Calculated properties

When NH3-mediated hydrolytic B-O cleavage of B(OH)F-OSi(OH)3 (a cluster representing borosilicate glass) in water (1 M etchant, 3 more waters treated explicitly, associative channel) is calculated with ωB97M-V/SMD//B3LYP-D4 (remark: this method missed its lab check), the electronic part (gas phase) of the Gibbs activation barrier at 25 °C is 65.7 kJ mol⁻¹, the ΔΔG‡_solv (continuum model, 25 °C) is -0.9 kJ mol⁻¹, the ΔZPE term of the free-energy barrier ΔG‡ at 25 °C is -7.0 kJ mol⁻¹, the thermal enthalpy term in the activation free energy at 25 °C is 1.5 kJ mol⁻¹ and the −TΔS‡ at 25 °C is -5.2 kJ mol⁻¹.
When Al on Ge's site next to N on O's site in rutile GeO2 [P42/mnm] (charge +1, spin 1/2, about C1 symmetry, nucleus: O with 1 N at 1.42 Å, 1 Al at 1.97 Å and 1 Ge at 2.03 Å, 1.42 Å from the atom with the most spin) is calculated with PBEsol on HSE06 geometries (remark: this charge is never the stable one), the isotropic ¹⁷O hyperfine constant A_iso is -5.70 MHz, the axial component of the ¹⁷O hyperfine tensor, (A∥ − A_iso)/2 is -14.9 MHz, the eQV_zz/h at the ¹⁷O nucleus is -11.6 MHz and the local spin population from Voronoi analysis is 0.079 electrons.
We ran RPBE on Si transport along the symmetric Σ13 (510)[001] tilt grain boundary in bcc Mo (remark: the same calculation in r2SCAN missed its lab check) and found that its Si_Mo–V_Mo pair migration barrier along [001] is 1.81 eV, its Si_Mo–V_Mo pair migration barrier along [1-50] is 3.34 eV and its migration energy of the Si interstitial or interstitialcy along [001] is 2.31 eV.
We ran r2SCAN meta-GGA on an O atom (bonded to 2 Ga and 2 Zn; to 1 Ga and 2 Zn without the defect; 2.82 Å from the defect) at interstitial H (charge -1; as H on metal; nearest metals Ga at 1.6 Å, Ga at 2.5 Å, Zn at 2.7 Å, Ga at 2.8 Å and Zn at 3.0 Å) in amorphous ternary oxide containing gallium and zinc in a mole ratio of 1 to 1 (remark: not checked against measurements; a learned potential made the glass; usually not the lowest form at this charge; includes a lasting rearrangement of the glass; without the cell's charged background, about 0.2 eV higher per unit of positive charge; with the core hole its sign may differ) and found that its O 1s XPS binding energy shift (initial-state approximation) referenced to the mean of all O sites in the defect-free film is -0.59 eV and its defect-induced initial-state shift in the O 1s binding energy of the same atom is -0.05 eV.
When a Ti atom (in C4H12N2Ti; bonded to 2 N, and to 2 O of the surface) of the adsorbed product of the step O-H* + O-Ti(NMe2)3* → (O)2Ti(NMe2)2* + HNMe2 (earlier: Ti(NMe2)4 binds at O-H and loses NMe2 as HNMe2) on hydroxylated hexagonal La2O3(0001) (10.0 OH/nm²) (adsorbate coverage of 0.83 per nm²) is calculated with r²SCAN on r²SCAN+rVV10 geometries (remark: one of several forms of this termination; the surface is metastable, as it has a lower form; the product may have lower forms; a little less sure, as it converged slowly), the final-state Bader charge of Ti, including the core-hole charge is 1.86 e and the core-hole-induced increase in the adsorbate's Bader electron count (overestimates CT) is 0.63.
We ran HSE06 hybrid DFT on phosphorus vacancy in the vicinity of the interface between a pseudomorphic In0.5Ga0.5As layer and InP(001) (2.3 Å into the InP from interface 1, at a site bonded to 4 In, Fermi level at the VBM of In0.5Ga0.5As, against black P) (remark: one site in one model; not checked against measurements) and found that its formation energy of the +3 charge state is 2.76 eV, its formation energy of the +2 charge state is 2.75 eV, its formation energy of the +1 charge state is 2.28 eV, its formation energy of the 0 charge state is 2.94 eV and its formation energy of the -1 charge state is 3.45 eV.
When the ligand transfer Cl* + Ga(CH3)3 → CH3* + GaCl(CH3)2, which hands CH3 to a top Cu atom (originally bonded to 3 Cl) on CuCl (110) (1.60 nm² surface cell) is calculated with rev-vdW-DF2//r²SCAN+rVV10 (remark: r2SCAN+rVV10 missed its lab check on barriers; a higher saddle may lie on the way; a lower path may exist; other bonds change too; the product has a lower form; the whole slab distorted, so it may not be the real surface), the effective barrier including desorption, defined as the largest rise from any state to a later state is 1.20 eV.
We ran TASK on a V_O–2H complex near the o-Hf0.5Zr0.5O2(100)/a-SiO2 interface (5.9 Å from interface 1, on the orthorhombic Hf0.5Zr0.5O2 side) (remark: one site in one model; the passivant doesn't stay bonded at the defect; the same calculation in HSE06 missed its lab check) and found that its CTL (+4/+2) relative to the o-Hf0.5Zr0.5O2 VBM is 1.87 eV.